B2 HfOs by r²SCAN → net spin moment 0.00 μ_B/atom
MgBe2P2 (space group P-3m1) by HSE06 → calculated Eg (direct) 3.51 eV
NaAgCu2O4 (space group C2/m) by HSE06 → calculated VBM–CBM gap 1.17 eV
Pd6Te (space group R-3m) by r²SCAN → atomic volume 16.1 Å³/atom